NdSI (R-3m): theory against experiment

Density
- experiment: 5.01 g/cm³ (rhombohedral, X-ray density)
- calculated, r²SCAN+rVV10: 4.97 g/cm³